DFT results

According to optB88-vdW, Ca1 Ga1 Ir1 Zn1 (space group R3m) has a density of states within about 0.2 eV of the Fermi level of 0.591 states/eV per atom and a mean Fermi velocity of 4.298 10⁵ m/s.
According to DFT (PBEsol), ordered Ac₂Se₁.₅S₀.₅Te (space group Cm) (remark: doubtful) has a mean electron effective mass of 0.41 electron masses.